Simulation summary

crystal  symmetry  theory  result
MoWCrN3  No. 156  DFT-PBEsol  electronic DOS in a window of about ±0.2 eV centered on the Fermi energy 0.662 states/eV per atom
RbScTa2O6  No. 121  DFT (r2SCAN)  volume per atom 12.4 Å3/atom